PET-OMAD-S (machine-learned potential) predicts that tetragonal CaIrPtSi₂ [P4/nmm, #129] (remark: without LO-TO splitting) has a top optical phonon of 423 cm-1.
DFT-HSE06 predicts that Cu substituting for Ni in ZrNi2Si2 [I4/mmm] (1 in 10) has a density of states within about 0.4 eV of the Fermi level of 0.359 states/eV per atom.